Computed values

formula  space group  method  result
Re2NS2Cl11  C2/c  r2SCAN+rVV10 shifted to the HSE06 gap  long-wavelength refractive index 2.13; ε∞ 4.55; index of refraction at 589 nm 2.46; double refraction at long wavelengths 0.115; birefringence at a wavelength of 589 nm 0.475; direct-transition absorption onset at α = 1 × 10⁴ cm⁻¹ 2.11 eV
CeOI2  R3m  r2SCAN+rVV10 shifted to the HSE06 gap  long-wavelength refractive index 3.13; ε∞ 9.83; index of refraction at 589 nm 2.67; double refraction at long wavelengths 0.224; birefringence at a wavelength of 589 nm 0.629; direct-transition absorption onset at α = 1 × 10⁴ cm⁻¹ 0.98 eV
C12H20Cl2PdS2  P-1  r2SCAN+rVV10 shifted to the HSE06 gap  long-wavelength refractive index 1.81; ε∞ 3.28; index of refraction at 589 nm 1.85; double refraction at long wavelengths 0.138; birefringence at a wavelength of 589 nm 0.162; Abbe value 28
Ca4Ti4O11  P1  r2SCAN+U shifted to the HSE06 gap  long-wavelength refractive index 2.46; ε∞ 6.06; index of refraction at 589 nm 2.47; double refraction at long wavelengths 0.125; birefringence at a wavelength of 589 nm 0.768; direct-transition absorption onset at α = 1 × 10⁴ cm⁻¹ 1.12 eV
HfI2Br2  P2/c  r2SCAN+rVV10 shifted to the HSE06 gap  long-wavelength refractive index 2.15; ε∞ 4.61; index of refraction at 589 nm 2.26; double refraction at long wavelengths 0.096; birefringence at a wavelength of 589 nm 0.137; Abbe value 13
NaLiTa2Se4  P-3m1  r2SCAN shifted to the HSE06 gap  long-wavelength refractive index 3.34; ε∞ 11.2; index of refraction at 589 nm 4.48; double refraction at long wavelengths 0.713; birefringence at a wavelength of 589 nm 1.516; direct-transition absorption onset at α = 1 × 10⁴ cm⁻¹ 1.73 eV
Cu2As4S3Cl2  P21/m  r2SCAN+rVV10 shifted to the HSE06 gap  long-wavelength refractive index 2.61; ε∞ 6.82; index of refraction at 589 nm 2.83; double refraction at long wavelengths 0.127; birefringence at a wavelength of 589 nm 0.173; direct-transition absorption onset at α = 1 × 10⁴ cm⁻¹ 2.79 eV
ordered Hg0.5Zn0.5Se  P-4m2  r2SCAN+rVV10 shifted to the HSE06 gap  long-wavelength refractive index 2.85; ε∞ 8.12; index of refraction at 589 nm 2.98; double refraction at long wavelengths 0.011; birefringence at a wavelength of 589 nm 0.141; direct-transition absorption onset at α = 1 × 10⁴ cm⁻¹ 0.94 eV